orthorhombic Cs2TlI3 in Immm | hybrid DFT (HSE06) | ρ: 4.320 g/cm3 | average nearest-neighbour interatomic distance: 3.713 angstrom | unit-cell parameter a: 5.339 angstrom | unit-cell parameter b: 7.611 angstrom | length of lattice vector c: 16.10 angstrom | ⟨d⟩ from the I site to its 6 NNs: 3.796 angstrom
CoPt4Ni3 in I4/mmm | EAM (force field) | bulk elastic modulus: 219 GPa
CoPt4Fe3 in I4/mmm | DFT (PBEsol) (remark: not the ground state; doubtful: the cells may be in different spin or electronic states, so their differences needn't come from the stated change) | volume per atom: 13.3 Å3/atom
W4Mo3 in I4/mmm, +2% uniaxial strain along [110], other dimensions held | DFT (r2SCAN) | strain-induced change in total energy: 9.132 meV per atom | uniaxial tensile stress (negative in compression): 9.322 GPa
orthorhombic Pd6AlSb in Amm2 | hybrid DFT (HSE06) | DOS near EF (about ±0.4 eV): 0.267 states/eV per atom
TaNb2Si6 in P1 | hybrid DFT (HSE06) | DOS near EF (about ±0.4 eV): 0.255 states/eV per atom
tetragonal K2NaZrOF5 in I4mm | DFT (PBEsol) | formation energy: -3.13 eV per atom
V2CrRh5 in Amm2, Amm2 order with 50% unlike pairs | DFT (PBEsol) | volume per atom: 13.0 Å3/atom
Fe5In in P-3m1 | DFT (PBEsol) | ρ: 8.734 g/cm3 | average nearest-neighbour interatomic distance: 2.420 angstrom | unit-cell parameter a: 4.088 angstrom | length of lattice vector c: 5.175 angstrom | ⟨d⟩ from the In site to its 14 NNs: 2.737 angstrom
tetragonal VRuFe2 in P4/mmm | DFT (PBEsol) | formation energy: -0.08 eV per atom
Pb4Zn2Se5Te in P-3m1 | DFT (PBEsol) | bulk elastic modulus: 58 GPa
LiCu3ZrTe4 in P-43m, +3.6% shear strain between [001] and [110] | PET-OMat-S (machine-learned potential) | strain-induced change in total energy: 1.258 meV per atom | shearing stress: 0.475 GPa